DFT results

| formula | symmetry | functional | remark | energy relative to the composition-weighted average of RbVN2 and CsVN2 in their Fd-3m forms [meV/atom] |
|---|---|---|---|---|
| V2RbCsN4 | F-43m | DFT-PBEsol | doubtful: the cell and its end members may not have kept one structure | -1.269 |